Simulation summary

According to GGA-PBEsol, BaScBO3F2 (space group P-62c) has a reciprocal of the direction-averaged inverse hole effective mass of 4.070 m0, a shear modulus (VRH average) of 32.20 GPa, a Hill-averaged Young's modulus of 83.47 GPa, an elastic constant C11 of 122.5 GPa and an elastic constant C12 of 74.76 GPa.
According to optB88-vdW, monoclinic Ti2ZrPb3O9 (space group Pm, No. 6) (remark: doubtful) has a reciprocal of the direction-averaged inverse hole effective mass of 0.539 m0.
At the RPBE level, tetragonal ScSi2TaO8 (space group I-4, No. 82) shows a reciprocal of the direction-averaged inverse hole effective mass of 1.579 m0.
According to GGA-PBEsol, monoclinic NbTaLuLaO8 (space group P2, No. 3) (ε_biax = -1% in the (010) plane) has a reciprocal of the direction-averaged inverse hole effective mass of 1.932 m0, a strain energy of 2.718 meV/atom and an average in-plane stress (tensile positive) of -3.256 GPa.
According to GGA-PBE, cubic MgO (space group Fm-3m, No. 225) (+3% [111] uniaxial strain, lateral dimensions fixed) has a reciprocal of the direction-averaged inverse hole effective mass of 0.841 m0, a strain energy of 8.700 meV/atom and a uniaxial stress σ (positive in tension) of 9.813 GPa.
At the GGA-PBEsol level, monoclinic ordered Zr0.5Ti0.5O2 (space group Cm, No. 8) (uniaxial [010] strain of +0.8%) (remark: doubtful) shows a reciprocal of the direction-averaged inverse hole effective mass of 6.020 m0.
At the DFT-LDA level, orthorhombic ordered Si0.75Ge0.25O2 (space group Pmmm, No. 47) (uniaxial [100] strain of +0.5%) shows a reciprocal of the direction-averaged inverse hole effective mass of 1.253 m0.
At the RPBE level, hexagonal AlYN2 (space group P-6m2, No. 187) (remark: doubtful: the gap is so narrow that the bands may be inverted) shows a reciprocal of the direction-averaged inverse hole effective mass of 0.152 m0.
At the PBE+D3(BJ) level, tetragonal PF4I (space group P4/nmm, No. 129) (remark: doubtful) shows a reciprocal of the direction-averaged inverse hole effective mass of 2.123 m0.
According to DFT-LDA, orthorhombic AgLiH2 (space group Pmn21, No. 31) has a reciprocal of the direction-averaged inverse hole effective mass of 0.342 m0, a shear modulus (VRH average) of 25.77 GPa, a Hill-averaged Young's modulus of 67.49 GPa, a Poisson's ratio from the Hill-averaged bulk and shear moduli of 0.309 and a speed of sound (longitudinal, polycrystalline) of 4.306 km/s.
At the AM05 level, cubic perovskite AlYO3 (space group Pm-3m, No. 221) shows a reciprocal of the direction-averaged inverse hole effective mass of 0.720 m0.
According to GGA-PBEsol, Ca4NSbBr2 (space group I-4m2) (at 3 GPa) (remark: doubtful) has a reciprocal of the direction-averaged inverse hole effective mass of 0.822 m0.